Calculated properties

## rock-salt InP, Sc_In, 1 in 16
r2SCAN results
density of states within about 0.4 eV of the Fermi level: 0.446 states/eV per atom